Computed values

When TaC (space group Fm-3m) (in shear on (001) along [110], other stresses relaxed) is calculated with r2SCAN (remark: this method missed its lab check; in r2SCAN an instability sets in before the peak), the ideal shear strength (first peak of the true stress) is 37.1 GPa and the ratio of the ideal strength to the shear modulus is 0.194. We ran TASK on r2SCAN geometries on a 3C-SiC crystal (F-43m) with 1.5×10²¹ magnesium atoms per cubic centimeter incorporated on 3.12% of its carbon sites (periodic impurity array (q = 0), undoped r2SCAN latt. params., site sym. 3m, w/o SOC) (remark: not checked against measurements; another form is close in energy, and other methods may prefer it) and found that its shift on doping of the lowest level into which the valence band edge splits is -0.189 eV, its spectral weight of the lowest level into which the valence band edge splits is 78 %, its shift on doping of the second-lowest level into which the valence band edge splits is 1.556 eV and its spectral weight of the second-lowest level into which the valence band edge splits is 10 %. We ran HSE06 ΔSCF on r2SCAN+rVV10 geometries on a C atom (in C4H12N2Si; bonded to 3 H and N; C-N 1.50 Å) of reacted SiH(NMe2)3 (split into C4H12N2Si (on Ga and O), H (on Ga) and C2H6N (on Ga)) on clean (010) surface of β-Ga₂O₃ (areal coverage of 0.73 per square nanometer) (remark: its lab check passed, but had no case like this; the surface is metastable, as it has a lower form; other products may be lower) and found that its core-level C 1s binding energy (from the vacuum level of the adsorbate-free surface, calibrated to one measured line) is 291.85 eV. When an interstitial Ta atom in Al₇BN₈ (space group Cm) (chemically ordered alloy) is calculated with r2SCAN (remark: the spin is unsure; a lower state may be missing; the guest may have taken a host atom's site), the unpaired electrons (charge +3) is 0.0, the unpaired electrons (charge +2) is 1 and the local moment on the Ta atom (charge +2, in its PAW sphere) is 0.63 μB.